- tetragonal YPd12Sn3 [P4/mmm, tetragonal]: DFT-r2SCAN free-carrier plasma frequency 2.36 eV, √⟨v_F²⟩ 5.17 ×10⁵ m/s, bulk resistivity × electron mean free path 47.9 ×10⁻¹⁶ Ω m², lowest plasma frequency ωp 1.80 eV, maximum Drude plasma frequency 2.59 eV, product of bulk resistivity and mean free path (ρ0λ) along the optimal axis 40.0 ×10⁻¹⁶ Ω m²
- SrY2Se3 [Immm]: r²SCAN+rVV10 free-carrier plasma frequency 4.75 eV, √⟨v_F²⟩ 7.75 ×10⁵ m/s, bulk resistivity × electron mean free path 17.2 ×10⁻¹⁶ Ω m², lowest plasma frequency ωp 4.22 eV, maximum Drude plasma frequency 5.06 eV, product of bulk resistivity and mean free path (ρ0λ) along the optimal axis 14.9 ×10⁻¹⁶ Ω m²
- cubic MnCuAu2 [Fm-3m, cubic]: DFT-r2SCAN free-carrier plasma frequency 6.02 eV, √⟨v_F²⟩ 8.58 ×10⁵ m/s, bulk resistivity × electron mean free path 12.0 ×10⁻¹⁶ Ω m²
- Hf4C2BiS [P-6m2]: DFT-r2SCAN free-carrier plasma frequency 4.52 eV, √⟨v_F²⟩ 6.72 ×10⁵ m/s, bulk resistivity × electron mean free path 17.1 ×10⁻¹⁶ Ω m², lowest plasma frequency ωp 2.41 eV, maximum Drude plasma frequency 5.27 eV, product of bulk resistivity and mean free path (ρ0λ) along the optimal axis 12.8 ×10⁻¹⁶ Ω m²
- monoclinic Pd5Ge [C2/m, monoclinic]: DFT-r2SCAN free-carrier plasma frequency 3.57 eV, √⟨v_F²⟩ 3.78 ×10⁵ m/s, bulk resistivity × electron mean free path 16.0 ×10⁻¹⁶ Ω m², lowest plasma frequency ωp 3.36 eV, maximum Drude plasma frequency 3.85 eV, product of bulk resistivity and mean free path (ρ0λ) along the optimal axis 14.7 ×10⁻¹⁶ Ω m²
- tetragonal V2Sb [I4/mmm, tetragonal]: DFT-r2SCAN free-carrier plasma frequency 2.44 eV, √⟨v_F²⟩ 3.25 ×10⁵ m/s, bulk resistivity × electron mean free path 29.5 ×10⁻¹⁶ Ω m², lowest plasma frequency ωp 0.73 eV, maximum Drude plasma frequency 2.94 eV, product of bulk resistivity and mean free path (ρ0λ) along the optimal axis 20.5 ×10⁻¹⁶ Ω m²
- La2Mg4RuCu [Amm2]: DFT-r2SCAN free-carrier plasma frequency 3.06 eV, √⟨v_F²⟩ 3.32 ×10⁵ m/s, bulk resistivity × electron mean free path 19.4 ×10⁻¹⁶ Ω m², lowest plasma frequency ωp 2.29 eV, maximum Drude plasma frequency 3.75 eV, product of bulk resistivity and mean free path (ρ0λ) along the optimal axis 13.4 ×10⁻¹⁶ Ω m²
- Sc2Mg2Ag2AuZn [P-4m2]: DFT-r2SCAN free-carrier plasma frequency 4.99 eV, √⟨v_F²⟩ 5.58 ×10⁵ m/s, bulk resistivity × electron mean free path 11.9 ×10⁻¹⁶ Ω m², lowest plasma frequency ωp 4.89 eV, maximum Drude plasma frequency 5.04 eV, product of bulk resistivity and mean free path (ρ0λ) along the optimal axis 11.6 ×10⁻¹⁶ Ω m²
- YHfRh [C2/m]: DFT-r2SCAN free-carrier plasma frequency 2.60 eV, √⟨v_F²⟩ 3.11 ×10⁵ m/s, bulk resistivity × electron mean free path 24.3 ×10⁻¹⁶ Ω m², lowest plasma frequency ωp 2.03 eV, maximum Drude plasma frequency 3.34 eV, product of bulk resistivity and mean free path (ρ0λ) along the optimal axis 15.8 ×10⁻¹⁶ Ω m²
- RhIrIn2 [P4/mmm]: DFT-r2SCAN free-carrier plasma frequency 4.98 eV, √⟨v_F²⟩ 6.07 ×10⁵ m/s, bulk resistivity × electron mean free path 14.7 ×10⁻¹⁶ Ω m², lowest plasma frequency ωp 4.67 eV, maximum Drude plasma frequency 5.13 eV, product of bulk resistivity and mean free path (ρ0λ) along the optimal axis 13.2 ×10⁻¹⁶ Ω m²
- Y6ScPd3 [Cmc21]: DFT-r2SCAN free-carrier plasma frequency 1.16 eV, √⟨v_F²⟩ 1.25 ×10⁵ m/s, bulk resistivity × electron mean free path 50.5 ×10⁻¹⁶ Ω m², lowest plasma frequency ωp 0.78 eV, maximum Drude plasma frequency 1.51 eV, product of bulk resistivity and mean free path (ρ0λ) along the optimal axis 32.2 ×10⁻¹⁶ Ω m²
- tetragonal Cu5ZnAl2 [I4_1/amd, tetragonal]: DFT-r2SCAN free-carrier plasma frequency 8.34 eV, √⟨v_F²⟩ 12.2 ×10⁵ m/s, bulk resistivity × electron mean free path 8.78 ×10⁻¹⁶ Ω m², lowest plasma frequency ωp 8.23 eV, maximum Drude plasma frequency 8.40 eV, product of bulk resistivity and mean free path (ρ0λ) along the optimal axis 8.65 ×10⁻¹⁶ Ω m²
- Sr2NiCuN [P4/mmm]: DFT-r2SCAN free-carrier plasma frequency 3.59 eV, √⟨v_F²⟩ 4.59 ×10⁵ m/s, bulk resistivity × electron mean free path 19.0 ×10⁻¹⁶ Ω m², lowest plasma frequency ωp 2.76 eV, maximum Drude plasma frequency 4.84 eV, product of bulk resistivity and mean free path (ρ0λ) along the optimal axis 10.8 ×10⁻¹⁶ Ω m²
- hexagonal Ti6IrP2 [P-62m, hexagonal]: DFT-r2SCAN free-carrier plasma frequency 2.42 eV, √⟨v_F²⟩ 2.19 ×10⁵ m/s, bulk resistivity × electron mean free path 20.5 ×10⁻¹⁶ Ω m², lowest plasma frequency ωp 1.75 eV, maximum Drude plasma frequency 3.38 eV, product of bulk resistivity and mean free path (ρ0λ) along the optimal axis 11.9 ×10⁻¹⁶ Ω m²
- Ba2AlTe3O12 [R-3m]: DFT-r2SCAN free-carrier plasma frequency 2.09 eV, √⟨v_F²⟩ 4.53 ×10⁵ m/s, bulk resistivity × electron mean free path 51.5 ×10⁻¹⁶ Ω m², lowest plasma frequency ωp 2.08 eV, maximum Drude plasma frequency 2.10 eV, product of bulk resistivity and mean free path (ρ0λ) along the optimal axis 47.8 ×10⁻¹⁶ Ω m²
- cubic TaNbW2 [F-43m, cubic]: DFT-r2SCAN free-carrier plasma frequency 7.89 eV, √⟨v_F²⟩ 7.31 ×10⁵ m/s, bulk resistivity × electron mean free path 6.50 ×10⁻¹⁶ Ω m²